First-principles data

* (010) 180° DW in polar Pca21-phase ZrO<sub>2</sub>, with the tetragonal pattern reversed and the polar layers in register, which is locally Pbca, at -1% biaxial strain across the polar axis: r2SCAN+rVV10 d<sub>mean</sub>(Zr) inside a domain 2.151 Å, mean bond length of Zr at the wall 2.149 Å, d<sub>mean</sub>(Zr) at the domain-wall-motion transition state 2.187 Å